DFT results

| Formula | Case | Functional | Remark | Result |
|---|---|---|---|---|
| amorphous indium gallium oxide with an atomic In:Ga ratio of 1:5 | O atom (neighbours Ga at 1.86 Å (which has 4 O), Ga at 2.00 Å (5 O), Ga at 2.05 Å (5 O), In at 2.42 Å (6 O); 2.88 Å from the defect) at interstitial H (charge -1; as H on metal; nearest metals Ga at 1.9 Å, In at 1.9 Å, Ga at 3.0 Å, Ga at 3.2 Å and Ga at 3.5 Å) | r2SCAN meta-GGA | not checked against measurements; a learned potential made the glass; usually not the lowest form at this charge; without the cell's charged background, about 0.2 eV higher per unit of positive charge; with the core hole its sign may differ | O 1s binding energy shift in the initial-state approximation, relative to the O mean in the pristine film 0.73 eV; change in the atom's initial-state O 1s binding energy on introducing the defect 0.78 eV |
| amorphous In-Ga oxide (In:Ga = 1:2) | In atom (bonded to 5 O at 2.05 to 2.17 Å), defect-free, quenched sample 6 | LAK on r2SCAN geometries | such values missed their lab check, which had only other elements; a learned potential made the glass | quadrupole coupling constant C_Q of ¹¹⁵In -273 MHz |